With PBE, we obtain for Mg2 O2 S1 Se1 (space group R3m) ((1,1) superlattice) (remark: doubtful: it includes the strain energy of another functional's geometry) a formation enthalpy of -1.12 eV atom⁻¹. Calculations on ordered ScTa0.5Nb0.5RuFe (space group P4mm) ((1,1) superlattice) with PBE (remark: doubtful: it includes the strain energy of another functional's geometry) yield a formation enthalpy of -0.36 eV atom⁻¹. Calculations on Au1 Pd2 (space group P-3m1) with r2SCAN yield a formation enthalpy of -0.04 eV atom⁻¹. With PBE+D3, we obtain for Ga1 Li1 S1 Se1 (space group P2/m) ((1,1) superlattice) a formation enthalpy of -0.90 eV atom⁻¹. With PBE, we obtain for As1 Ga3 In3 P5 (space group Cm) ((2,2) superlattice) (remark: doubtful: it includes the strain energy of another functional's geometry) a formation enthalpy of -0.28 eV atom⁻¹. With PBE, we obtain for As2 Fe1 Ga1 O6 (space group R3m) (remark: not the ground state) a formation enthalpy of -1.27 eV atom⁻¹. With PET-OMat-S (machine-learned potential), we obtain for Ge2 Pd1 Pt3 Si2 (space group Pm) ((1,1) superlattice) a formation enthalpy of -0.54 eV atom⁻¹. Calculations on ordered Hf0.5Zr0.5Ge0.5Si0.5O4 (space group P2) ((2,2) superlattice) with rSCAN (remark: doubtful: it includes the strain energy of another functional's geometry) yield a formation enthalpy of -3.16 eV atom⁻¹.